Computed values

1. the reaction CH3C(CH)(CH3)NH2* + O* → CH3C(C)(CH3)NH2* + OH* on Mo(110): RPBE//rev-vdW-DF2 activation barrier with respect to the separately adsorbed reactants 1.31 eV
2. elementary step CH3OH* + F* → CH3O* + HF* on Ru(0001): rev-vdW-DF2 (remark: this method missed its lab check; a lower minimum lies just before the saddle) activation barrier with respect to the separately adsorbed reactants 0.19 eV
3. reaction Rh(cod)(Cp)* + H* → Rh(cod)* + CpH* on Rh(111) precovered with 5.1 H per nm², 1.57 nm² cell, cod: 1,5-cyclooctadiene: RPBE//rev-vdW-DF2 (remark: the path may rise further; a lower path may have been missed; only an estimate, as no saddle converged) activation barrier with respect to the separately adsorbed reactants 0.69 eV
4. IrF* + H* → Ir* + HF* on Ir(111): optB88-vdW//rev-vdW-DF2 (remark: the same calculation in rev-vdW-DF2 missed its lab check; the saddle is only one stage's, and another may be higher; DFT didn't follow the whole path) activation barrier with respect to the separately adsorbed reactants 1.50 eV